Simulation summary

Task: estimate the r2SCAN result for monoclinic indium tantalate.
Answer: effective LO phonon energy ħω_LO 75 meV